Computed values

Within PBE, a free-standing 2D crystal of VSe₂ (vanadium diselenide) (under an in-plane biaxial strain of +2.4%) (remark: not the ground state; doubtful) is found to have a density of states within about 0.2 eV of the Fermi energy of 0.492 states/eV per atom.